(11-23)-oriented Ti2Ni3Si surface in P6_3/mmc, hexagonal, no spin / DFT (PBEsol) / surface energy 2.6 J/m²
(2 0 -1)-oriented Ag8Cd3ZrGe4Te12Se4 surface in Cm, monoclinic / r2SCAN+rVV10 (remark: perhaps lowered by a distortion) / surface energy 0.3 J/m²
(10-10)-oriented RbMo3Se3 surface in P6_3/m, hexagonal / DFT (r2SCAN) / surface energy 0.2 J/m²
LiRhIn2 in Fm-3m, (111) surface / DFT (PBEsol) / surface energy 1.0 J/m²
(1 1 0)-oriented Ni3Sb surface in Pmmn, orthorhombic, no spin / DFT (r2SCAN) / surface energy 1.0 J/m²
Sr2Nb5O9 in P4/mmm, (100) surface / DFT (PBEsol) / surface energy 1.3 J/m²
(10-12)-oriented Zr2PbC MAX phase surface / DFT (PBEsol) / surface energy 1.8 J/m²
(0001)-oriented Ca2La3Ge3 surface in P6_3/mcm, hexagonal / DFT (r2SCAN) / surface energy 0.7 J/m²